According to CHGNet 0.3.0 (machine-learned potential), Lu2VBiO8 (space group I-4) (remark: doubtful: the cell and its end members may not have kept one structure) has an energy of mixing ΔE_mix (reference states: LuVO4 and LuBiO4, both in space group I41/a) of 3.257 meV atom⁻¹.